Simulation summary

## Ag2InGaSSe3 (P1)
DFT-PBEsol results
volume per atom: 24.8 Å^3/atom

## Al2Ti6C (No. 123)
hybrid DFT (HSE06) results
volume per atom: 15.3 Å^3/atom

## ordered Al0.2Ga0.8P0.8Sb0.2 (No. 160)
GFN1-xTB (tight binding) results
volume per atom: 23.2 Å^3/atom

## LaAgPdAu (Pmmm)
vdW-DF3-opt1 results
formation enthalpy: -0.46 eV per atom